Simulation summary

Compound, Space group, Case, Functional, Remark, Result
monoclinic HfO2, P21/c, "Mg on Hf's site next to Nb on Hf's site, charge 0, spin 1/2, about C1 symmetry", PBEsol on HSE06 geometries, this charge is never the stable one, net spin on all the Hf atoms -0.03 electrons; net spin on all the Mg atoms 0.00 electrons; net spin on all the Nb atoms 0.00 electrons; net spin on all the O atoms 1.04 electrons
HfZrO4 (HZO), "Pc, No. 7", "La(Zr)-Y(Zr) associate, polar orthorhombic phase, alternating Hf/Zr (001) layers, charge state -1, S = 1/2, approximately C1 symmetry", r2SCAN on HSE06 geometries, this charge is never the stable one, net spin on all the Hf atoms -0.01 electrons; net spin on all the La atoms 0.04 electrons; net spin on all the O atoms 0.98 electrons; net spin on all the Y atoms -0.01 electrons; net spin on all the Zr atoms -0.01 electrons